Simulation summary

1. amorphous InGaZnO₄ cooled from the melt at 270 K/ps, O atom (of a hydroxyl; neighbours Zn at 2.09 Å (which has 4 O), In at 2.28 Å (6 O), In at 2.52 Å (6 O); H at 0.977 Å; 0.98 Å from the defect) at interstitial H (charge +1; as a hydroxyl; nearest metals Zn at 2.4 Å, Zn at 2.6 Å, In at 2.7 Å, Ga at 3.0 Å and In at 3.0 Å), broadening width 1 eV, energies corrected to reproduce the experimental peak in ZnO: LAK with a full core hole on r²SCAN geometries (remark: such values missed their lab check; a learned potential made the glass; includes a lasting rearrangement of the glass) onset of the O K-edge absorption (where the cross-section reaches 0.25 Mb) 532.76 eV, centroid of the O K-edge absorption (over 528 to 548 eV) 538.93 eV, peak energy of the O K-edge absorption (1st of 3 peaks) 535.8 eV, peak energy of the O K-edge absorption (2nd of 3 peaks) 538.8 eV, peak energy of the O K-edge absorption (3rd of 3 peaks) 544.9 eV